Calculated properties

With DFT-PBEsol, we obtain for CuGa3P2S2 [P-4m2, tetragonal] a C13 of 66.22 GPa, a C33 of 122.3 GPa, a C44 of 56.27 GPa, a ν_VRH of 0.282, a longitudinal sound velocity vl (polycrystalline) of 5.789 km/s and a shear sound speed (polycrystalline) of 3.190 km/s.
With DFT-PBEsol, we obtain for Al2CaTe4 [I422, tetragonal] a C13 of 17.20 GPa, a C33 of 85.94 GPa, a C44 of 20.81 GPa and a ν_VRH of 0.274.
With DFT (r2SCAN), we obtain for Cd2Sc [P6/mmm, hexagonal] a C13 of 37.31 GPa, a C33 of 102.6 GPa, a C44 of 31.79 GPa, a ν_VRH of 0.264, a longitudinal sound velocity vl (polycrystalline) of 4.196 km/s and a shear sound speed (polycrystalline) of 2.375 km/s.
Calculations on BCa3O3Sb [P63/mmc, hexagonal] with DFT-PBEsol yield a C13 of 28.65 GPa, a C33 of 103.1 GPa, a C44 of 35.43 GPa, a ν_VRH of 0.227, a longitudinal sound velocity vl (polycrystalline) of 5.939 km/s and a shear sound speed (polycrystalline) of 3.529 km/s.
With DFT-PBEsol, we obtain for BaK2O7Ta2 [I4/mmm, tetragonal] a C13 of 46.74 GPa, a C33 of 136.9 GPa, a C44 of 33.43 GPa, a ν_VRH of 0.264, a longitudinal sound velocity vl (polycrystalline) of 5.348 km/s and a shear sound speed (polycrystalline) of 3.028 km/s.
With DFT-PBEsol, we obtain for SeSiY2 [R-3m, rhombohedral] a C13 of 52.75 GPa, a C33 of 120.9 GPa, a C44 of 64.76 GPa, a directionally averaged bare plasma frequency of 2.538 eV, a basal-plane Drude plasma energy ħω_p of 2.722 eV and an intraband plasma frequency ωp (E ∥ c) of 2.123 eV.
With BEEF-vdW, we obtain for MoS2Se2V [P3m1, trigonal] a C13 of 2.99 GPa, a C33 of 16.04 GPa, a C44 of 4.01 GPa, a largest local spin magnetic moment μ_spin of 0.937 μ_B and a ν_VRH of 0.235.
Calculations on ordered Mg0.2Cd0.2Zn0.6S [R3m, rhombohedral] with DFT (r2SCAN) yield a C13 of 44.43 GPa, a C33 of 129.8 GPa, a C44 of 21.70 GPa, a ν_VRH of 0.330, a longitudinal sound velocity vl (polycrystalline) of 5.214 km/s and a shear sound speed (polycrystalline) of 2.624 km/s.
With DFT-PBEsol, we obtain for BeCd2Se3 [P3m1] a C13 of 41.27 GPa, a C33 of 117.0 GPa, a C44 of 16.72 GPa, a ν_VRH of 0.350, a longitudinal sound velocity vl (polycrystalline) of 3.877 km/s and a shear sound speed (polycrystalline) of 1.863 km/s.
Calculations on ordered HgBe2S1.5Se1.5 [P3m1, trigonal] with SOGGA yield a C13 of 47.39 GPa, a C33 of 171.2 GPa, a C44 of 32.19 GPa, a ν_VRH of 0.294, a longitudinal sound velocity vl (polycrystalline) of 4.584 km/s and a shear sound speed (polycrystalline) of 2.474 km/s.
With DFT-PBEsol, we obtain for Br4Cu2Zn [P-42m, tetragonal] a C13 of 24.68 GPa, a C33 of 38.19 GPa, a C44 of 18.69 GPa, a ν_VRH of 0.314, a longitudinal sound velocity vl (polycrystalline) of 2.971 km/s and a shear sound speed (polycrystalline) of 1.546 km/s.
Calculations on BaO6PV [P312, trigonal] with DFT-PBEsol yield a C13 of 61.32 GPa, a C33 of 160.2 GPa, a C44 of 41.12 GPa, a ν_VRH of 0.323, a longitudinal sound velocity vl (polycrystalline) of 6.423 km/s and a shear sound speed (polycrystalline) of 3.282 km/s.
Calculations on CaPt2Y [P4/mmm, tetragonal] with DFT-PBEsol yield a C13 of 64.61 GPa, a C33 of 129.5 GPa, a C44 of 39.36 GPa, a ν_VRH of 0.314, a longitudinal sound velocity vl (polycrystalline) of 3.662 km/s and a shear sound speed (polycrystalline) of 1.907 km/s.
Calculations on Ca2SrZn [P4/mmm, tetragonal] with hybrid DFT (HSE06) yield a C13 of 13.05 GPa, a C33 of 31.64 GPa, a C44 of 11.99 GPa, a ν_VRH of 0.249, a longitudinal sound velocity vl (polycrystalline) of 3.666 km/s and a shear sound speed (polycrystalline) of 2.119 km/s.
Calculations on CsRbS [P42/mmc, tetragonal] with DFT-PBEsol yield a C13 of 10.10 GPa, a C33 of 29.29 GPa, a C44 of 4.74 GPa, a ν_VRH of 0.327, a longitudinal sound velocity vl (polycrystalline) of 2.711 km/s and a shear sound speed (polycrystalline) of 1.376 km/s.
Calculations on CuIr2Zn [P4mm, tetragonal] with hybrid DFT (HSE06) yield a C13 of 152.4 GPa, a C33 of 205.3 GPa, a C44 of 108.3 GPa, a ν_VRH of 0.282, a longitudinal sound velocity vl (polycrystalline) of 4.589 km/s and a shear sound speed (polycrystalline) of 2.529 km/s.
With hybrid DFT (HSE06), we obtain for HfMo3 [P4/mmm, tetragonal] a C13 of 147.7 GPa, a C33 of 371.8 GPa, a C44 of 43.37 GPa, a ν_VRH of 0.370, a longitudinal sound velocity vl (polycrystalline) of 5.157 km/s and a shear sound speed (polycrystalline) of 2.342 km/s.
With DFT-PBEsol, we obtain for Ca2MgSe3 [P-3m1, trigonal] a C13 of 35.37 GPa, a C33 of 97.72 GPa, a C44 of 39.85 GPa, a ν_VRH of 0.240, a longitudinal sound velocity vl (polycrystalline) of 5.053 km/s and a shear sound speed (polycrystalline) of 2.954 km/s.
Calculations on Ti3CuZn2 [P4mm] with DFT-PBEsol yield a C13 of 117.4 GPa, a C33 of 156.6 GPa, a C44 of 99.57 GPa, a largest local spin magnetic moment μ_spin of 0.300 μ_B, a directionally averaged bare plasma frequency of 4.179 eV and a basal-plane Drude plasma energy ħω_p of 4.551 eV.
Calculations on AlAsIn2P2 [I-4m2, tetragonal] with SG4 yield a C13 of 55.79 GPa, a C33 of 94.51 GPa, a C44 of 41.86 GPa, a ν_VRH of 0.301, a Vickers hardness predicted by an empirical model of 4.864 GPa and a longitudinal sound velocity vl (polycrystalline) of 5.022 km/s.
Calculations on GaInMgTe4 [I-4, tetragonal] with DFT (r2SCAN) yield a C13 of 21.00 GPa, a C33 of 41.12 GPa, a C44 of 21.28 GPa, a ν_VRH of 0.261, a longitudinal sound velocity vl (polycrystalline) of 3.111 km/s and a shear sound speed (polycrystalline) of 1.770 km/s.
Calculations on TaRhCoZn [I-4m2] with DFT-PBEsol yield a C13 of 209.0 GPa, a C33 of 310.3 GPa, a C44 of 123.0 GPa, a ν_VRH of 0.335, a longitudinal sound velocity vl (polycrystalline) of 5.268 km/s and a shear sound speed (polycrystalline) of 2.624 km/s.
Calculations on AuIn2Ti [P4/mmm, tetragonal] with hybrid DFT (HSE06) yield a C13 of 83.09 GPa, a C33 of 163.2 GPa, a C44 of 47.66 GPa, a ν_VRH of 0.323, a longitudinal sound velocity vl (polycrystalline) of 4.018 km/s and a shear sound speed (polycrystalline) of 2.053 km/s.
Calculations on Mn2RuTi2 [R-3m, rhombohedral] with DFT-PBEsol yield a C13 of 154.8 GPa, a C33 of 371.3 GPa, a C44 of 55.33 GPa, a largest local spin magnetic moment μ_spin of 0.481 μ_B, a ν_VRH of 0.378 and a longitudinal sound velocity vl (polycrystalline) of 5.930 km/s.